We ran HSE06 on a tin substitutional on antimony (Sn_Sb) in ordered AlSb₀.₅As₀.₅ (P4̄m2) (atomically ordered alloy) (remark: not checked against measurements) and found that its photoluminescence linewidth at 300 K for recombination of a conduction-band electron with the defect in charge state 0 is 0.29 eV.
We ran r2SCAN with half a core hole on an O atom (neighbours Zn at 2.03 Å (which has 5 O), In at 2.04 Å (4 O), In at 2.13 Å (5 O); 2.52 Å from the defect) at an O vacancy (charge +2; the missing O was bonded to 3 In; nearest metals In at 2.2 Å, In at 2.3 Å, In at 2.6 Å, Ga at 3.3 Å and Zn at 3.7 Å) in reduced-density amorphous InGaZnO₄ (ρ = 4.75 g cm⁻³) (remark: such values missed their lab check; a learned potential made the glass; includes a lasting rearrangement of the glass) and found that its chemical shift of the O K absorption edge onset vs. the same atom with the defect absent is -0.93 eV and its centre-of-gravity shift of the O K-edge absorption spectrum with respect to the same atom in the defect-free cell is -0.23 eV.
We ran LC-ωPBE-D3(BJ)/SMD//B3LYP-D4 with no outer waters on the aqueous conversion of [WO3(C2H4NO2)2]²⁻ (distorted octahedral, singlet, ligand bound by 2 amine N and 1 carboxyl O) to [WO2(C2H4NO2)2(OH)2]²⁻ (octahedral, singlet, ligand bound by 2 amine N) (balanced by liquid water; ligand, in any protonation state: glycinate) (remark: not checked against measurements) and found that its standard ΔG at 25 °C is 32.8 kJ/mol.
When the complex formed by a zinc vacancy and a sulfur substitutional on oxygen (V_Zn–S_O) in wurtzite zinc monoxide (charge 0, Cs symmetry, local vibrational mode: the highest of 4 found about its light atoms, mainly a stretch of O-S) is calculated with PBEsol at r2SCAN's lattice (remark: its lab check passed, but had no case like this; may lie within the host's longitudinal optical band), the harmonic vibrational frequency is 581 cm⁻¹.
We ran ωB97M-V//r2SCAN+rVV10 on the reaction La* + CH3COOH(g) → La(CH3COO)* + H* (on O) at a top La atom (originally bonded to 6 O) on bare hexagonal La2O3(0001) (1.20 nm² cell) (remark: not checked against measurements) and found that its reaction energy of the ligand's uptake is -1.97 eV.
We ran RPBE//rev-vdW-DF2 on the decomposition of surface-bound Al(CH₃)F₂ to surface-bound Al(CH₃)F and fluorine adatom on Rh(100) and found that its E_TS − E_IS, with the adsorbed reactant as initial state is 0.91 eV and its apparent activation barrier, referenced to the gas-phase reactant is 0.44 eV.
When N diffusion along the coincidence interface of Rh(111) with N-terminated TiN(111) (surface cell ratio 16:13, misorientation 13.9°, ε1 = -0.4% and ε2 = -0.4% in TiN) is calculated with RPBE (remark: the same calculation in r2SCAN missed its lab check; an idealized interface), the sum of migration energy along [1̄01] and any defect formation energy is 1.28 eV, the sum of migration energy along [12̄1] and any defect formation energy is 1.28 eV, the activation energy in the easiest direction minus the bulk value is 0.15 eV and the difference between grain-boundary and bulk activation energies plus segregation energy (lowest-barrier direction) is -0.38 eV.
When a Ga atom (bonded to 4 O; 3.06 Å from the defect) at two interstitial H from a split H2 (charge 0; as one H on metal and a hydroxyl; the metals nearest to either H are In at 1.9 Å, In at 2.0 Å, In at 2.5 Å, In at 2.6 Å and In at 2.7 Å) in amorphous indium gallium zinc oxide with an atomic ratio of In:Ga:Zn = 10:1:1 is calculated with r2SCAN (remark: not checked against measurements; a learned potential made the glass; with the core hole its sign may differ), the ΔE_B(Ga 1s, initial state) with respect to the pristine-film Ga average is 0.08 eV and the defect-induced initial-state shift in the Ga 1s binding energy of the same atom is 0.03 eV.
We ran HSE06//r2SCAN+rVV10 on fluorinated bixbyite Y₂O₃(111) (3.1 bridging F/nm²) after adsorption of 0.5 HF/nm² (1.94 nm² supercell) and found that its E_VBM − E_vac for the upper half of the slab is -6.51 eV and its local LUMO energy in the slab's upper half (vacuum level as zero) is -1.40 eV.
We ran RPBE//r2SCAN+rVV10 on the removal of one surface atom as H2O(g) on rearranged bare monoclinic ZrO₂(001) after adsorption of 11.2 HBr/nm² (1.07 nm² supercell) (remark: not checked against measurements; a rebuilt layer, which a real surface needn't reach; an upper bound) and found that its removal energy at the easiest site found, with any ligands taken from the surface is 0.60 eV.
We ran r2SCAN on C-substituted AlN (P63mc, Al-site dopant fraction 6.25%, dopant concentration 3.0×10²¹ cm⁻³) (periodic array of neutral dopants, undoped r2SCAN lattice, site symmetry m, no SOC) (remark: not checked against measurements; one dopant per cell can't show mixed charge states) and found that its number of free charge carriers in the host bands per impurity atom is 0.00.
We ran optB88-vdW//rev-vdW-DF2 on HI* decomposition into H* + I* on nickel/silicon-terminated NiSi(111) with 6.0 I per nm² already adsorbed (supercell area of 1.16 nm²) (remark: the same calculation in rev-vdW-DF2 missed its lab check on clean surfaces' barriers; an adsorbed state may be short-lived) and found that its E_TS − E_IS, with the adsorbed reactant as initial state is 0.81 eV.
We ran HSE06//r2SCAN+rVV10 on the removal of one surface atom as SiH4(g) on 4H-SiC(0001̄) with one H on each top C atom, after adsorbing 6.1 H per nm² (0.98 nm² supercell) (remark: not checked against measurements; a rebuilt layer, which a real surface needn't reach; an upper bound; on the hexagonally stacked one of this polytype's two terraces) and found that its removal energy at the easiest site found, with any ligands taken from the surface is 3.88 eV.
We ran optB88-vdW//rev-vdW-DF2 on the reaction Co(acac)2* → Co(acac)* + acac* on Co/Si-terminated CoSi(100) precovered with 14.1 Si per nm² (1.56 nm² cell, acac: acetylacetonate) (remark: the same calculation in rev-vdW-DF2 missed its lab check on clean surfaces' barriers; the surface itself rearranges; an adsorbed state may be short-lived; DFT didn't follow the whole path) and found that its E_TS − E_IS, with the adsorbed reactant as initial state is 0.75 eV.
When the reaction Ir(MeCp)(cod)* + O* → Ir(cyclo[CCH2CH2CHCHCH2CH2CH])(MeCp)* + OH* on Ir(211) precovered with 7.7 O per nm² (1.82 nm² cell, cod: 1,5-cyclooctadiene) is calculated with optB88-vdW//rev-vdW-DF2 (remark: the same calculation in rev-vdW-DF2 missed its lab check on clean surfaces' barriers; an adsorbed state may be short-lived), the activation barrier with respect to the separately adsorbed reactants is 1.52 eV.
When a calcium substitutional on aluminum (Ca_Al) in wurtzite aluminium nitride (charge +1, spin 1, about Cs symmetry, nucleus: Al with 4 N at 1.87 to 1.90 Å, 4.54 Å from the atom with the most spin, mean of 2 alike) is calculated with PBEsol on HSE06 geometries (remark: the isotropic part lacks core polarization), the isotropic hyperfine parameter a for ²⁷Al is 0.41 MHz and the ²⁷Al dipolar hyperfine coupling b (A_∥ = a_iso + 2b) is 0.77 MHz.